Sr3Pd7Al2 (space group C2/m), Pd_Al (q = 0), periodic cell with 36 atoms by HSE -> density of states within about 0.4 eV of the Fermi level 0.288 states/eV per atom
Ta9Ni2S6 (space group P-62m) by OFR2 -> density of states within about 0.4 eV of the Fermi level 0.453 states/eV per atom
Hf3Ti4N7 (space group I4mm) by GGA-PBEsol -> density of states within about 0.4 eV of the Fermi level 0.387 states/eV per atom
CuCr2O4 (space group I41/amd) by r2SCAN+rVV10 (remark: doubtful: the cell's symmetry or starting geometry may have kept it from a lower structure) -> density of states within about 0.4 eV of the Fermi level 0.474 states/eV per atom
CrPd3 (space group Pm-3m) by DFT-LDA -> density of states within about 0.4 eV of the Fermi level 1.170 states/eV per atom, spin polarisation near the Fermi level 57.81 %, largest spin moment on one atom 2.512 μB, magnetocrystalline anisotropy (positive for an easy axis) 0.000 meV/atom, magnetocrystalline anisotropy per volume (positive for an easy axis) 0.000 MJ/m³, orbital moment of the most magnetic element 0.012 μB
Sr2Pt3AgSn4 (space group P-4m2) by r2SCAN+D3(BJ) -> density of states within about 0.4 eV of the Fermi level 0.415 states/eV per atom
Hf6RuGa2 (space group P-62m), Pb_Ga, 1 of 6 replaced by r2SCAN+SOC -> density of states within about 0.4 eV of the Fermi level 0.868 states/eV per atom
Ti5Nb3C2N6 (space group Pm), Hf_Nb (next to 1 C and 5 N), 1 of 6 replaced by BEEF-vdW -> density of states within about 0.4 eV of the Fermi level 0.405 states/eV per atom
Y3Pt8Cu (space group P1) by GGA-PBEsol -> density of states within about 0.4 eV of the Fermi level 0.577 states/eV per atom
In3Se2 (space group R-3m), Se_In (q = 0) (next to 3 In and 3 Se), periodic cell with 35 atoms by r²SCAN -> density of states within about 0.4 eV of the Fermi level 0.319 states/eV per atom
CoPd3Ni4 (space group C2/m), Zn_Co, 1 of 4 replaced by GGA-PBEsol -> density of states within about 0.4 eV of the Fermi level 1.327 states/eV per atom, spin polarisation near the Fermi level -59.42 %, net spin moment of the cell 19.5 μB, largest spin moment on one atom 2.010 μB
Au8CuSn2 (space group Immm) by rev-vdW-DF2 -> density of states within about 0.4 eV of the Fermi level 0.319 states/eV per atom
CsFe2SbP (space group Cmcm) by HSE -> density of states within about 0.4 eV of the Fermi level 0.283 states/eV per atom, spin polarisation near the Fermi level 90.44 %, largest spin moment on one atom 2.660 μB
ScZrSnC (space group P-6m2), P_C, 1 of 8 replaced by DFT-LDA -> density of states within about 0.4 eV of the Fermi level 0.359 states/eV per atom
Hf3Si2 (space group P4/mbm) by r²SCAN -> density of states within about 0.4 eV of the Fermi level 0.621 states/eV per atom
MgSc2Au4Al (space group R-3m), In_Mg, 1 of 4 replaced by r²SCAN -> density of states within about 0.4 eV of the Fermi level 0.426 states/eV per atom